First-principles data

Cd3STe2 [P3m1, #156] was studied in r2SCAN (remark: without LO-TO splitting), where its top zone-centre optical mode equals 262 cm-1.